Computed values

compound & space group & functional & remark & enthalpy of mixing ΔH$_{mix}$ from the I4/m end members Sr$_2$HfSnO$_6$ and Ca$_2$HfSnO$_6$ [meV atom⁻¹] \\
\hline
Sn$_2$Hf$_2$Ca$_3$SrO$_{12}$ & #81 & PBEsol & doubtful: the cell and its end members may not have kept one structure & 2.718 \\